| Crystal | Symmetry | System | Method | Remark | Result |
|---|---|---|---|---|---|
| zircon-type ZrSiO4 | - | missing Si atom, charge -3, spin 1/2, about Cs symmetry, nucleus: O with 1 Si at 1.62 Å and 2 Zr at 2.27 to 2.28 Å, 2.23 Å from the atom with the most spin | HSE | this charge is never the stable one | smallest-magnitude principal value of the ¹⁷O hyperfine tensor -62.9 MHz; ¹⁷O HFC principal value A_ii (second largest in magnitude) -63.1 MHz; ¹⁷O A-tensor eigenvalue of largest magnitude -102 MHz; core-polarisation term of the isotropic ¹⁷O HFCC 9.56 MHz |
| isolated Ru atom adsorbed on Mo(110) covered by two pseudomorphic W overlayers | - | - | r2SCAN+rVV10 | not checked against measurements; the added element's arrangement is assumed | lowest hopping diffusion barrier 0.870 eV |
| CuAl2(111) slab | No. 140 | outer planes as cut: Al2/Al/Cu2/Al at depths of 0.0/0.6/0.8/1.0 Å, axes: 6.0 × 6.0 × 4.9 Å | rev-vdW-DF2 | not checked against measurements | work function Φ 4.40 eV |
| ZrCl(OH)2⁺ + OH dissociation channel of isolated ZrCl(OH)3⁺ | - | - | ωB97M-V//ωB97X-D3(BJ) | not checked against measurements; a structure keeps a stray imaginary mode | E_diss at 0 K 1.80 eV |
| the reaction CH3N* → CH3* + N* on Ru(0001) | - | - | harmonic transition-state theory on RPBE//rev-vdW-DF2 | - | log10 of the rate constant of the forward reaction in s⁻¹ at 200 °C -2.1; log10 of the rate constant of the forward reaction in s⁻¹ at 300 °C 0.6; log10 of the rate constant of the forward reaction in s⁻¹ at 400 °C 2.5; base-10 logarithm of the per-site reverse rate constant in s⁻¹ at 300 °C and unit coverages -0.9 |
| InGaZnO4 (amorphous, 6.9 surface OH per nm²) | - | O atom (in C6H17N2OZr; bonded to H and Zr, and to Zn of the surface; accepting an H bond from O, donating an H bond to O) of the adsorbed product of the step O-Zr(NEtMe)3* + H2O → O-Zr(NEtMe)2(OH)* + HNEtMe (earlier: Zr(NEtMe)4 binds at O-H and loses NEtMe as HNEtMe), adsorbate coverage of 0.86 per nm² | r2SCAN ΔSCF on r2SCAN+rVV10 geometries | not checked against measurements; one small patch, and a learned potential made the glass; the surface is metastable, as it has a lower form; the product may have lower forms | E_B(O 1s) − E_B(O 1s of O bonded to 2 H in gas-phase H2O) -4.07 eV; initial-state O 1s chemical shift referenced to O bonded to 2 H atoms in the free H2O molecule -0.39 eV; O 1s final-state shift (screening part only) vs. O bonded to 2 H in H2O(g) -3.68 eV |
| the gas-phase reaction AsH2Br → AsH + HBr | - | - | PBE0-D3(BJ)//ωB97M-V | not checked against measurements; the products need a change of spin | Δ‡H at 298 K (one step) 219.7 kJ/mol |
| gas-phase protolysis Pt(CH3)3Cp + CH3OH → Pt(CH3O)(CH3)2Cp + CH4 | - | - | transition-state theory with Eckart tunneling on PW6B95-D3(BJ)//ωB97X-D3(BJ) | the same calculation in ωB97M-V missed its lab check on rates | base-10 logarithm of the limiting high-pressure rate constant k_∞ in cm³ molecule⁻¹ s⁻¹ at 100 °C -40.8; base-10 logarithm of the limiting high-pressure rate constant k_∞ in cm³ molecule⁻¹ s⁻¹ at 200 °C -35.4; base-10 logarithm of the limiting high-pressure rate constant k_∞ in cm³ molecule⁻¹ s⁻¹ at 300 °C -31.8; base-10 logarithm of the limiting high-pressure rate constant k_∞ in cm³ molecule⁻¹ s⁻¹ at 400 °C -29.3 |